BePd₃ (space group Cmcm)
functional: HSE06 hybrid DFT
remark: not checked against measurements
AFS (sum of spin-up and spin-down): 25.5 Å⁻²
average Fermi velocity: 9.24 ×10⁵ m/s
density of states at the Fermi level: 0.228 states/(eV atom)

α-WB
functional: TASK
remark: not checked against measurements
AFS (sum of spin-up and spin-down): 29.0 Å⁻²
average Fermi velocity: 7.88 ×10⁵ m/s
density of states at the Fermi level: 0.260 states/(eV atom)